First-principles data

crystal  symmetry  theory  remark  electron effective mass m* [m_0]
Ba$_{2}$Mg$_{3}$CdSb$_{4}$  C222  SCAN  -  0.29
Cd3Zn5S5Se3  P3m1  GAM  -  0.16
GaBP$_{2}$  R3m  r2SCAN+D3(BJ)  -  0.31
Cd4ZnS4Se  R3m  LMBJ  -  0.24
SnHfSi$_{2}$O$_{8}$  P2/m  r2SCAN  -  0.58
Y$_{4}$Se$_{3}$SCl$_{4}$  Fmm2  r2SCAN+D3(BJ)  doubtful  1.49
PbZnCd$_{2}$Se$_{2}$Te$_{2}$  Cm  HISS  -  0.23
BaSrAlGa$_{3}$O$_{8}$  P3  rMS-RPBEl  -  0.38
Cs$_{3}$RbAu$_{2}$Bi$_{2}$  Pm  PBEsol  -  0.22
Cs$_{2}$TeSOF$_{4}$  Cm  r2SCAN+D4  -  1.06
Na$_{2}$AgScCl$_{6}$  R$\bar{3}$  r2SCAN+D3(BJ)-ATM  -  1.65
K2BaS2  I4/mmm  r2SCAN  -  0.58